First-principles data

[r2SCAN] Rh-Ag compound RhAg in P-3m1, No. 164, on the lattice of RhPd: (ρλ)_ab = 6.936 10⁻¹⁶ Ω m², ρλ product along [001] = 11.34 10⁻¹⁶ Ω m²
[r2SCAN] MgAuZn2 in I4/mmm: (ρλ)_ab = 12.25 10⁻¹⁶ Ω m², ρλ product along [001] = 16.37 10⁻¹⁶ Ω m²
[r2SCAN] In-Ni-Cu compound In2NiCu in P4/mmm, No. 123, on the lattice of Mg2NiCu: (ρλ)_ab = 10.73 10⁻¹⁶ Ω m², ρλ product along [001] = 12.17 10⁻¹⁶ Ω m²
[r2SCAN] Mo-Rh compound MoRh in P-6m2, No. 187: (ρλ)_ab = 6.130 10⁻¹⁶ Ω m², ρλ product along [001] = 5.869 10⁻¹⁶ Ω m²
[r2SCAN] Pt-Rh-Al compound PtRhAl2 in I-4m2, No. 119, on the lattice of PtNiAl2: (ρλ)_ab = 9.384 10⁻¹⁶ Ω m², ρλ product along [001] = 10.40 10⁻¹⁶ Ω m²
[PBEsol] Ba-Au-Ag-Zn compound BaAu2AgZn2 in P-3m1, No. 164: (ρλ)_ab = 14.22 10⁻¹⁶ Ω m², ρλ product along [001] = 40.36 10⁻¹⁶ Ω m², νH = 0.328, longitudinal wave velocity of the polycrystalline aggregate = 3.255 km s⁻¹, aggregate shear-wave velocity VS = 1.646 km s⁻¹, ΘD (elastic) = 198.1 K
[PBEsol] Zr-Ag-Cu compound ZrAgCu in P-6m2, No. 187: (ρλ)_ab = 11.72 10⁻¹⁶ Ω m², ρλ product along [001] = 8.585 10⁻¹⁶ Ω m²
[PBEsol] Nb-V-Zn compound Nb2VZn in P4/mmm, No. 123: (ρλ)_ab = 7.640 10⁻¹⁶ Ω m², ρλ product along [001] = 11.17 10⁻¹⁶ Ω m²
[r2SCAN] Ba-Pt-Au-In compound BaPtAuIn in R3m, No. 160: (ρλ)_ab = 12.34 10⁻¹⁶ Ω m², ρλ product along [001] = 42.68 10⁻¹⁶ Ω m²
[PBEsol] SiAs in I4mm, on the lattice of GeAs: (ρλ)_ab = 8.337 10⁻¹⁶ Ω m², ρλ product along [001] = 56.87 10⁻¹⁶ Ω m²
[r2SCAN] MgB in R-3m: (ρλ)_ab = 11.61 10⁻¹⁶ Ω m², ρλ product along [001] = 19.52 10⁻¹⁶ Ω m²
[PBEsol] barium copper phosphide (BaCu2P2) in I4/mmm, No. 139: (ρλ)_ab = 11.55 10⁻¹⁶ Ω m², ρλ product along [001] = 18.67 10⁻¹⁶ Ω m², νH = 0.273, longitudinal wave velocity of the polycrystalline aggregate = 4.680 km s⁻¹, aggregate shear-wave velocity VS = 2.617 km s⁻¹, ΘD (elastic) = 328.6 K
[PBEsol] strontium platinum phosphide (SrPtP) in P63/mmc, No. 194: (ρλ)_ab = 10.24 10⁻¹⁶ Ω m², νH = 0.326, longitudinal wave velocity of the polycrystalline aggregate = 4.225 km s⁻¹, aggregate shear-wave velocity VS = 2.148 km s⁻¹, ΘD (elastic) = 257.9 K
[PBEsol] Ba-Cu-Sn compound BaCu2Sn in R-3m, No. 166: (ρλ)_ab = 15.50 10⁻¹⁶ Ω m², ρλ product along [001] = 35.86 10⁻¹⁶ Ω m², νH = 0.300, longitudinal wave velocity of the polycrystalline aggregate = 3.588 km s⁻¹, aggregate shear-wave velocity VS = 1.917 km s⁻¹, ΘD (elastic) = 221.0 K
[PBEsol] V3Mo2Pd in P4/mmm: (ρλ)_ab = 10.44 10⁻¹⁶ Ω m², ρλ product along [001] = 11.87 10⁻¹⁶ Ω m², νH = 0.362, longitudinal wave velocity of the polycrystalline aggregate = 5.978 km s⁻¹, aggregate shear-wave velocity VS = 2.779 km s⁻¹, ΘD (elastic) = 386.1 K
[PBEsol] Sr-Pt-Sn compound Sr2Pt3Sn in R-3m, No. 166: (ρλ)_ab = 17.85 10⁻¹⁶ Ω m², ρλ product along [001] = 7.693 10⁻¹⁶ Ω m², νH = 0.331, longitudinal wave velocity of the polycrystalline aggregate = 3.762 km s⁻¹, aggregate shear-wave velocity VS = 1.891 km s⁻¹, ΘD (elastic) = 229.4 K
[N12] molybdenum silicide (MoSi) in P4/nmm, No. 129: (ρλ)_ab = 16.17 10⁻¹⁶ Ω m², ρλ product along [001] = 20.92 10⁻¹⁶ Ω m²
[r2SCAN] Rh-Sn compound Rh3Sn in I4/mmm, No. 139: (ρλ)_ab = 7.493 10⁻¹⁶ Ω m², ρλ product along [001] = 13.02 10⁻¹⁶ Ω m², relative total energy (P63/mmc phase taken as zero) = 4.00 meV/atom
[PBEsol] Y2Si in I4/mcm: (ρλ)_ab = 15.38 10⁻¹⁶ Ω m², ρλ product along [001] = 14.86 10⁻¹⁶ Ω m², νH = 0.294, longitudinal wave velocity of the polycrystalline aggregate = 4.857 km s⁻¹, aggregate shear-wave velocity VS = 2.624 km s⁻¹, ΘD (elastic) = 299.9 K
[PBEsol] Ta-Ti-Mo-Rh compound TaTiMoRh in P4mm, No. 99: (ρλ)_ab = 14.91 10⁻¹⁶ Ω m², ρλ product along [001] = 32.57 10⁻¹⁶ Ω m², νH = 0.354, longitudinal wave velocity of the polycrystalline aggregate = 5.269 km s⁻¹, aggregate shear-wave velocity VS = 2.507 km s⁻¹, ΘD (elastic) = 337.2 K
[r2SCAN] Rh-Pd compound RhPd in R-3m, No. 166: (ρλ)_ab = 4.232 10⁻¹⁶ Ω m², ρλ product along [001] = 4.244 10⁻¹⁶ Ω m²
[PBEsol] Sr3CdIn2 in P4/mmm: (ρλ)_ab = 14.82 10⁻¹⁶ Ω m², ρλ product along [001] = 17.44 10⁻¹⁶ Ω m², νH = 0.234, longitudinal wave velocity of the polycrystalline aggregate = 3.276 km s⁻¹, aggregate shear-wave velocity VS = 1.929 km s⁻¹, ΘD (elastic) = 200.6 K
[PBEsol] hafnium palladium cobalt silicide (HfPdCoSi2) in I-4m2, No. 119: (ρλ)_ab = 20.17 10⁻¹⁶ Ω m², ρλ product along [001] = 7.274 10⁻¹⁶ Ω m², νH = 0.311, longitudinal wave velocity of the polycrystalline aggregate = 5.673 km s⁻¹, aggregate shear-wave velocity VS = 2.971 km s⁻¹, ΘD (elastic) = 409.0 K
[r2SCAN] gold gallium antimonide (Au2GaSb) in R3m, No. 160: (ρλ)_ab = 10.45 10⁻¹⁶ Ω m², ρλ product along [001] = 11.97 10⁻¹⁶ Ω m²
[PBEsol] Pt3Se2 in R32: (ρλ)_ab = 24.27 10⁻¹⁶ Ω m², ρλ product along [001] = 18.12 10⁻¹⁶ Ω m², νH = 0.404, longitudinal wave velocity of the polycrystalline aggregate = 3.636 km s⁻¹, aggregate shear-wave velocity VS = 1.459 km s⁻¹, ΘD (elastic) = 186.1 K
[LDA] zirconium aluminum silicide (ZrAl2Si) in I4/mmm, No. 139: (ρλ)_ab = 13.81 10⁻¹⁶ Ω m², ρλ product along [001] = 10.36 10⁻¹⁶ Ω m²
[PBEsol] Zr4CuGa in I422: (ρλ)_ab = 18.70 10⁻¹⁶ Ω m², ρλ product along [001] = 18.10 10⁻¹⁶ Ω m², νH = 0.363, longitudinal wave velocity of the polycrystalline aggregate = 4.747 km s⁻¹, aggregate shear-wave velocity VS = 2.198 km s⁻¹, ΘD (elastic) = 276.3 K
[PBEsol] barium platinum boride (BaPt3B2) in P6/mmm, No. 191: (ρλ)_ab = 22.26 10⁻¹⁶ Ω m², ρλ product along [001] = 8.890 10⁻¹⁶ Ω m², νH = 0.332, longitudinal wave velocity of the polycrystalline aggregate = 4.532 km s⁻¹, aggregate shear-wave velocity VS = 2.273 km s⁻¹, ΘD (elastic) = 309.3 K
[PBEsol] Nb4MoAl in P4/mmm: (ρλ)_ab = 10.63 10⁻¹⁶ Ω m², ρλ product along [001] = 22.52 10⁻¹⁶ Ω m², νH = 0.342, longitudinal wave velocity of the polycrystalline aggregate = 5.814 km s⁻¹, aggregate shear-wave velocity VS = 2.848 km s⁻¹, ΘD (elastic) = 372.1 K
[r2SCAN] YCu2Sn in I4/mmm, on the lattice of YRh2Sn: (ρλ)_ab = 13.16 10⁻¹⁶ Ω m², ρλ product along [001] = 12.99 10⁻¹⁶ Ω m²
[LDA] fcc palladium, +0.75% biaxial strain in the (111) plane: (ρλ)_ab = 4.252 10⁻¹⁶ Ω m², ρλ product along [001] = 3.747 10⁻¹⁶ Ω m², strain energy = 1.506 meV/atom, average in-plane stress (tensile positive) = 2.324 GPa
[r2SCAN] palladium silver nitride (PdAgN2) in R-3m, No. 166: (ρλ)_ab = 9.384 10⁻¹⁶ Ω m², ρλ product along [001] = 10.61 10⁻¹⁶ Ω m²